{"compound": "monoclinic C2H6KO6P", "space_group": "P2_1/c", "method": "r2SCAN+rVV10 shifted to the HSE06 gap", "refractive index at long wavelengths": 1.55, "electronic permittivity": 2.39, "refractive index at 589 nm": 1.56, "birefringence at long wavelengths": 0.065, "birefringence at 589 nm": 0.067, "Abbe number": 68}
{"compound": "orthorhombic CuO4Tc", "space_group": "Cmcm", "method": "r2SCAN shifted to the HSE06 gap", "refractive index at long wavelengths": 3.19, "electronic permittivity": 10.2, "refractive index at 589 nm": 3.59, "birefringence at long wavelengths": 0.411, "birefringence at 589 nm": 2.421, "onset of direct absorption at 1 per μm [eV]": 1.13}
{"compound": "orthorhombic C3H3O2Br", "space_group": "Cmc2_1", "method": "r2SCAN+rVV10 shifted to the HSE06 gap", "refractive index at long wavelengths": 1.83, "electronic permittivity": 3.35, "refractive index at 589 nm": 1.89, "birefringence at long wavelengths": 0.532, "birefringence at 589 nm": 0.631, "Abbe number": 16}
{"compound": "monoclinic ClInS4Sb2", "space_group": "C2/m", "method": "r2SCAN+rVV10 shifted to the HSE06 gap", "refractive index at long wavelengths": 2.97, "electronic permittivity": 8.85, "refractive index at 589 nm": 3.44, "birefringence at long wavelengths": 0.481, "birefringence at 589 nm": 0.745, "onset of direct absorption at 1 per μm [eV]": 2.28}
{"compound": "monoclinic Ce4S4Te3", "space_group": "C2/m", "method": "r2SCAN+rVV10 shifted to the HSE06 gap", "refractive index at long wavelengths": 2.43, "electronic permittivity": 5.88, "refractive index at 589 nm": 2.56, "birefringence at long wavelengths": 0.226, "birefringence at 589 nm": 0.290, "onset of direct absorption at 1 per μm [eV]": 2.75}
{"compound": "orthorhombic Co2Cs2PtSe4", "space_group": "Fmmm", "method": "r2SCAN+rVV10 shifted to the HSE06 gap", "refractive index at long wavelengths": 2.57, "electronic permittivity": 6.59, "refractive index at 589 nm": 2.99, "birefringence at long wavelengths": 0.226, "birefringence at 589 nm": 0.580, "onset of direct absorption at 1 per μm [eV]": 1.97}
{"compound": "RbNaZn3O4", "space_group": "Cm", "method": "r2SCAN shifted to the HSE06 gap", "refractive index at long wavelengths": 1.85, "electronic permittivity": 3.41, "refractive index at 589 nm": 1.91, "birefringence at long wavelengths": 0.040, "birefringence at 589 nm": 0.052, "Abbe number": 15}
{"compound": "orthorhombic At3BrCd2", "space_group": "Pmm2", "method": "r2SCAN+rVV10 shifted to the HSE06 gap", "refractive index at long wavelengths": 2.21, "electronic permittivity": 4.90, "refractive index at 589 nm": 2.42, "birefringence at long wavelengths": 0.082, "birefringence at 589 nm": 0.100, "onset of direct absorption at 1 per μm [eV]": 2.16}
{"compound": "orthorhombic Cs2Te", "space_group": "Pnma", "method": "r2SCAN+rVV10 shifted to the HSE06 gap", "refractive index at long wavelengths": 2.09, "electronic permittivity": 4.35, "refractive index at 589 nm": 2.24, "birefringence at long wavelengths": 0.066, "birefringence at 589 nm": 0.095, "onset of direct absorption at 1 per μm [eV]": 3.00}
{"compound": "triclinic CaO8P2Pa", "space_group": "P-1", "method": "r2SCAN shifted to the HSE06 gap", "refractive index at long wavelengths": 1.76, "electronic permittivity": 3.11, "refractive index at 589 nm": 1.78, "birefringence at long wavelengths": 0.032, "birefringence at 589 nm": 0.032, "Abbe number": 53}
{"compound": "tetragonal Br5Cs4Tl", "space_group": "I4", "method": "r2SCAN+rVV10 shifted to the HSE06 gap", "refractive index at long wavelengths": 1.72, "electronic permittivity": 2.96, "refractive index at 589 nm": 1.76, "birefringence at long wavelengths": 0.001, "birefringence at 589 nm": 0.003, "Abbe number": 26}
{"compound": "Cs2CoTiS4", "space_group": "Fddd", "method": "r2SCAN+rVV10 shifted to the HSE06 gap", "refractive index at long wavelengths": 2.03, "electronic permittivity": 4.13, "refractive index at 589 nm": 2.12, "birefringence at long wavelengths": 0.265, "birefringence at 589 nm": 0.337, "Abbe number": 15}
{"compound": "monoclinic Bi7Cs3Se12", "space_group": "Cm", "method": "r2SCAN+rVV10 shifted to the HSE06 gap", "refractive index at long wavelengths": 3.35, "electronic permittivity": 11.2, "refractive index at 589 nm": 4.41, "birefringence at long wavelengths": 0.247, "birefringence at 589 nm": 1.096, "onset of direct absorption at 1 per μm [eV]": 1.58}
{"compound": "K2Cr2O7", "space_group": "P-1", "method": "r2SCAN shifted to the HSE06 gap", "refractive index at long wavelengths": 1.89, "electronic permittivity": 3.58, "refractive index at 589 nm": 1.96, "birefringence at long wavelengths": 0.078, "birefringence at 589 nm": 0.085, "Abbe number": 18, "observed": "refractive index = 1.738 (single index listed)"}
{"compound": "Mg2NbPt3Sb3", "space_group": "Cc", "method": "r2SCAN shifted to the HSE06 gap", "refractive index at long wavelengths": 4.40, "electronic permittivity": 19.3, "refractive index at 589 nm": 4.53, "birefringence at long wavelengths": 0.095, "birefringence at 589 nm": 0.346, "onset of direct absorption at 1 per μm [eV]": 0.85}
{"compound": "monoclinic Cl4CoCsNa", "space_group": "P2_1/m", "method": "r2SCAN+U+rVV10 shifted to the HSE06 gap", "refractive index at long wavelengths": 1.65, "electronic permittivity": 2.72, "refractive index at 589 nm": 1.67, "birefringence at long wavelengths": 0.018, "birefringence at 589 nm": 0.019, "Abbe number": 42}
{"compound": "tetragonal AgF6Fr2Ni", "space_group": "I4/mmm", "method": "r2SCAN+U shifted to the HSE06 gap", "refractive index at long wavelengths": 1.96, "electronic permittivity": 3.82, "refractive index at 589 nm": 2.55, "birefringence at long wavelengths": 0.412, "birefringence at 589 nm": 1.170, "onset of direct absorption at 1 per μm [eV]": 1.89}
{"compound": "trigonal Cs3O14V5", "space_group": "P31m", "method": "r2SCAN shifted to the HSE06 gap", "refractive index at long wavelengths": 2.01, "electronic permittivity": 4.03, "refractive index at 589 nm": 2.10, "birefringence at long wavelengths": 0.095, "birefringence at 589 nm": 0.163, "Abbe number": 13}
{"compound": "Ba3SrTe4", "space_group": "Cmmm", "method": "r2SCAN shifted to the HSE06 gap with spin–orbit coupling", "refractive index at long wavelengths": 2.33, "electronic permittivity": 5.45, "refractive index at 589 nm": 2.56, "birefringence at long wavelengths": 0.002, "birefringence at 589 nm": 0.003, "onset of direct absorption at 1 per μm [eV]": 2.46}
{"compound": "NaCd4P3", "space_group": "R-3m", "method": "r2SCAN shifted to the HSE06 gap", "refractive index at long wavelengths": 3.34, "electronic permittivity": 11.1, "refractive index at 589 nm": 4.21, "birefringence at long wavelengths": 0.253, "birefringence at 589 nm": 0.029, "onset of direct absorption at 1 per μm [eV]": 0.74}
{"compound": "rhombohedral Na2O6PoTi", "space_group": "R3", "method": "r2SCAN shifted to the HSE06 gap", "refractive index at long wavelengths": 2.08, "electronic permittivity": 4.32, "refractive index at 589 nm": 2.20, "birefringence at long wavelengths": 0.257, "birefringence at 589 nm": 0.340, "Abbe number": 9.5}
{"compound": "monoclinic F5InMn", "space_group": "C2/c", "method": "r2SCAN+U shifted to the HSE06 gap", "refractive index at long wavelengths": 1.48, "electronic permittivity": 2.18, "refractive index at 589 nm": 1.49, "birefringence at long wavelengths": 0.026, "birefringence at 589 nm": 0.029, "Abbe number": 52}
{"compound": "monoclinic F4GaH7N2", "space_group": "C2/m", "method": "r2SCAN+rVV10 shifted to the HSE06 gap", "refractive index at long wavelengths": 1.48, "electronic permittivity": 2.19, "refractive index at 589 nm": 1.49, "birefringence at long wavelengths": 0.005, "birefringence at 589 nm": 0.006, "Abbe number": 93}
{"compound": "Ag5SbSe4", "space_group": "Cmc21", "method": "r2SCAN shifted to the HSE06 gap", "refractive index at long wavelengths": 3.13, "electronic permittivity": 9.82, "refractive index at 589 nm": 3.57, "birefringence at long wavelengths": 0.116, "birefringence at 589 nm": 0.139, "onset of direct absorption at 1 per μm [eV]": 1.13}
{"compound": "beta-As2O6Zn3", "method": "r2SCAN shifted to the HSE06 gap", "refractive index at long wavelengths": 1.79, "electronic permittivity": 3.22, "refractive index at 589 nm": 1.83, "birefringence at long wavelengths": 0.035, "birefringence at 589 nm": 0.037, "Abbe number": 32, "observed": "As2O6Zn3 (reinerite, Pbam): refractive index = 1.82 (at 589 nm, greatest principal value)"}
{"compound": "trigonal GaHNaSb", "space_group": "P3m1", "method": "r2SCAN shifted to the HSE06 gap", "refractive index at long wavelengths": 2.91, "electronic permittivity": 8.49, "refractive index at 589 nm": 3.51, "birefringence at long wavelengths": 0.664, "birefringence at 589 nm": 1.171, "onset of direct absorption at 1 per μm [eV]": 1.82}
{"compound": "BaY2Si2O7F2", "space_group": "P-1", "method": "r2SCAN shifted to the HSE06 gap", "refractive index at long wavelengths": 1.70, "electronic permittivity": 2.90, "refractive index at 589 nm": 1.72, "birefringence at long wavelengths": 0.017, "birefringence at 589 nm": 0.018, "Abbe number": 67}
{"compound": "orthorhombic C6H5F3N2OS", "space_group": "Pnma", "method": "r2SCAN+rVV10 shifted to the HSE06 gap", "refractive index at long wavelengths": 1.75, "electronic permittivity": 3.06, "refractive index at 589 nm": 1.80, "birefringence at long wavelengths": 0.368, "birefringence at 589 nm": 0.425, "Abbe number": 18}
{"compound": "triclinic EuFe6O34P8Rb7", "space_group": "P-1", "method": "r2SCAN+U shifted to the HSE06 gap", "refractive index at long wavelengths": 1.66, "electronic permittivity": 2.74, "refractive index at 589 nm": 1.69, "birefringence at long wavelengths": 0.031, "birefringence at 589 nm": 0.037, "Abbe number": 23}
{"compound": "Ba2ScAlSe5", "space_group": "Cmc21", "method": "r2SCAN+rVV10 shifted to the HSE06 gap", "refractive index at long wavelengths": 2.40, "electronic permittivity": 5.78, "refractive index at 589 nm": 2.56, "birefringence at long wavelengths": 0.055, "birefringence at 589 nm": 0.077, "onset of direct absorption at 1 per μm [eV]": 2.93}
{"compound": "monoclinic Cd2HLiO7Se2", "space_group": "P2_1/c", "method": "r2SCAN shifted to the HSE06 gap", "refractive index at long wavelengths": 1.84, "electronic permittivity": 3.39, "refractive index at 589 nm": 1.87, "birefringence at long wavelengths": 0.060, "birefringence at 589 nm": 0.064, "Abbe number": 36}
{"compound": "Rb2NaPuOF5", "space_group": "I4mm", "method": "r2SCAN shifted to the HSE06 gap", "refractive index at long wavelengths": 1.52, "electronic permittivity": 2.31, "refractive index at 589 nm": 1.53, "birefringence at long wavelengths": 0.103, "birefringence at 589 nm": 0.112, "Abbe number": 60}